We ran PBEsol at r²SCAN's lattice on the F_{i}–Au_{Si} center in diamond cubic silicon (charge +2, Cs but nearly C3v symmetry, local vibrational mode: the only one, mainly a stretch of Si-F) and found that its harmonic wavenumber for a supercell of 64 lattice sites with single-k-point sampling is 773 1/cm.